DFT results

Calculations on a neutral vacancy on the ruthenium sublattice (V_Ru) in intermetallic Sr2RuGa3 [P63/mmc] (supercell of 36 atoms) with hybrid DFT (HSE06) yield an average DOS within approximately ±0.4 eV of the Fermi level of 0.500 states/eV per atom.

With DFT (r2SCAN), we obtain for the (100) surface plane of cesium ruthenium oxide Cs4RuO4 [I4/m] (8.5 Å slab) (remark: not the ground state) a net magnetic moment μ of 0.2 μB per atom.

Calculations on the (11-20) surface plane of intermetallic Co3Ni [R-3m] (3.7 Å slab) with MEAM (force field) yield an E_surf of 2.0 J/m^2.

Calculations on the (110) surface of Cs2NaCrF6 [Fm-3m] (6.1 Å film) with r2SCAN+rVV10 yield an E_surf of 0.5 J/m^2.

With hybrid DFT (HSE06), we obtain for a (110)-oriented slab of intermetallic TiNb (with a thickness of about 10 Å) an average DOS within approximately ±0.2 eV of the Fermi level of 1.152 states/eV per atom.

With PET-OMat-S+D3(BJ) (machine-learned potential), we obtain for the (010) surface plane of BaC2 (barium carbide) [C2/c] (7.1 Å slab) (remark: doubtful: the cells may differ in a second way, such as a distortion that only some of them made, so their differences needn't come from the stated change) an E_surf of 0.7 J/m^2.

Calculations on the (110) surface plane of CdPb2SeTe2 [C2/m] (8.3 Å slab) with hybrid DFT (HSE06) yield an EA of 3.3 eV.

With HSE03, we obtain for intermetallic Ag2Zn2InGa [Pm] a calculated energy gap of 0.0 eV.